Computed values

Crystal; System; Functional; Remark; Result
(2×1)-reconstructed Si(100) carrying one Cl on every dimer atom; "etch step (*Si)2SiCl2 + HCl(g) → (*Si)SiCl3 + *SiH (HCl breaking the Si-Si back bond; once the site has reacted with 1 Cl2), surface unit cell of 1.18 nm²"; HSE06-D3(BJ)//r²SCAN+rVV10 with a ωB97M-V cluster correction; "r2SCAN+rVV10 missed its lab check on barriers; includes the strain of a crowded layer"; "E(TS) − E(adsorbed state) 1.85 eV; ETS relative to the separated reactants 1.68 eV; transition-state energy relative to the final state, ETS − EFS 2.94 eV; effective barrier, defined as the largest rise from any state to a later state 1.85 eV"
adsorbate-free α-MoO3(010); ligand transfer O* + BF3 → O-BF2* + F*, which hands F to a top Mo atom (originally bonded to 6 O), surface unit cell of 1.29 nm²; rev-vdW-DF2//r²SCAN+rVV10; "not checked against measurements; a structure isn't fully relaxed; no saddle was found; the slab may be too thin"; "E(TS) − E(adsorbed state) 0.79 eV; effective barrier, defined as the largest rise from any state to a later state 0.79 eV"
α-cristobalite SiO2(101) with 4.9 single silanols per nm²; etch step (*O)3SiF + HCl(g) → (*O)2SiClF + *OH (HCl breaking the Si-O back bond), 1.63 nm² cell; ωB97M-V//r²SCAN+rVV10; r2SCAN+rVV10 missed its lab check on barriers; "E(TS) − E(adsorbed state) 1.60 eV; ETS relative to the separated reactants 1.16 eV; transition-state energy relative to the final state, ETS − EFS 0.37 eV"
β-Si3N4(0001) with a mixed termination of 6.0 NH and 6.0 Cl per nm²; etch step (*N)2(*NH)SiCl + HCl(g) → (*N)2SiCl2···*NH2 (HCl adding across the Si-N back bond (to *NH)), 1.50 nm² supercell; HSE06-D3(BJ)//r²SCAN+rVV10 with a ωB97M-V cluster correction; r2SCAN+rVV10 missed its lab check on barriers; "E_act (adsorbed reactants → TS) 2.04 eV; ETS (relative to separated reactants) 1.88 eV; back-reaction barrier 0.08 eV; overall Ea (max. rise from any state to a later state) 2.04 eV"
bare amorphous HfO2; etch step CCl4(g) → CCl3 (near the surface, with no covalent bond to it) + Cl (on 1 Hf), where the CCl3 is held as a cation (CCl4 breaking its C-Cl bond), 1.19 nm² cell; rev-vdW-DF2//r²SCAN+rVV10; "not checked against measurements; one patch of a glass that a learned potential made"; "E(TS) − E(adsorbed state) 0.45 eV; ETS relative to the separated reactants -0.28 eV; transition-state energy relative to the final state, ETS − EFS 0.05 eV; effective barrier, defined as the largest rise from any state to a later state 0.45 eV"
amorphous Al2O3 with 7.2 OH per nm²; reaction O-H* + Ru(EtCp)(NC4H4) → O-Ru(NC4H4)* + EtCpH (Ru(EtCp)(NC4H4) = (ethylcyclopentadienyl)(pyrrolyl)ruthenium), 1.11 nm² cell; ωB97M-V//r²SCAN+rVV10; "r2SCAN+rVV10 missed its lab check on barriers; a lower path may exist; one patch of a glass that a learned potential made; the slab has a lower form"; "surface reaction barrier starting from the adsorbed state 2.83 eV; apparent activation energy relative to the separated reactants 0.74 eV"
2×1-reconstructed Si0.5Ge0.5(100) surface, one Cl per dimer atom; etch step (*Ge)(*GeCl)(*Si)SiCl + HCl(g) → (*Ge)(*Si)SiCl2 + *GeHCl (HCl breaking the Si-Ge dimer bond), surface unit cell of 1.22 nm²; rev-vdW-DF2//r²SCAN+rVV10; "r2SCAN+rVV10 missed its lab check on barriers; one random arrangement of the alloy"; "E(TS) − E(adsorbed state) 1.57 eV; ETS relative to the separated reactants 1.42 eV; transition-state energy relative to the final state, ETS − EFS 1.47 eV; effective barrier, defined as the largest rise from any state to a later state 1.57 eV"
amorphous WO3 with 4.1 OH/nm² (model of the native oxide on W); "reaction [C4H9O3P]H* + Ru(EtCp)2 → [C4H9O3P]Ru(EtCp)* + EtCpH (Ru(EtCp)2 = bis(ethylcyclopentadienyl)ruthenium) at a full inhibitor layer of butylphosphonic acid (bound by BuPO3H2 + OH* → PC4H10O3* + H2O; 1.4 per nm²), 1.46 nm² surface unit cell"; rev-vdW-DF2//r²SCAN+rVV10; "not checked against measurements; its electronic state is in doubt; may be too low, as electrons probably enter the slab's coarsely sampled conduction band; one patch of a glass that a learned potential made"; surface reaction barrier starting from the adsorbed state 2.47 eV